DFT results

compound, space group, system, functional, remark, γ_surf [J/m²]
KNa2SbSe3, No. 198, (110) surface, r²SCAN+rVV10, -, 0.3
ZnAl2SiN4, Pc, (010) surface, r²SCAN, -, 1.9
Nb2WB2, No. 127, (201) surface, r²SCAN, -, 3.2
Zr4W3Re5, No. 166, (11-20) surface, r²SCAN, -, 3.0
Ta4SiC3, P63/mmc, (10-10) surface, r²SCAN, -, 2.1
Ca6Sc15Th2HfO32, Pm, (10-1) surface, r²SCAN, -, 1.3
dysprosium orthoaluminate perovskite, -, (100) surface, r²SCAN, -, 1.9
Ac3Se4, No. 220, (211) surface, r²SCAN, -, 0.6
Cs4CdSb4As10, No. 5, (010) surface, r²SCAN+rVV10, -, 0.2
strontium zirconium oxide, No. 62, (100) surface, r²SCAN, -, 1.3
Ba3Y2Si3O12, Ia-3d, (211) surface, r²SCAN, may be polar, 1.4
caesium tetrachloromercurate, No. 62, (102) surface, r²SCAN+rVV10, -, 0.2
Zn2PdO4, No. 65, (010) surface, r²SCAN, -, 1.0
Te2S, No. 5, (110) surface, r²SCAN+rVV10, may be polar, 0.3
Lu2Mn2B7C, No. 26, (111) surface, r²SCAN, -, 2.5
Ca11MgGa8Al3Si12AsN36, No. 1, (100) surface, r²SCAN, -, 1.7
ZrZn2Al, No. 123, (212) surface, r²SCAN, -, 1.9
cadmium niobate, No. 122, (301) surface, r²SCAN, -, 1.2
LaAlBr6, No. 52, (112) surface, r²SCAN, -, 0.1
Hf6Cd4Tl2N3, No. 12, (001) surface, r²SCAN, -, 0.6
Al7CrO12, No. 148, (3-2-12) surface, r²SCAN, -, 2.0
BaLaGaHfO6, No. 146, (02-21) surface, r²SCAN, -, 1.1
beta-cristobalite-type GeO2, I-42d, (112) surface, r²SCAN, -, 1.3
Ho2ScHfRe6Os2, No. 156, (11-20) surface, GGA-PBEsol, -, 2.7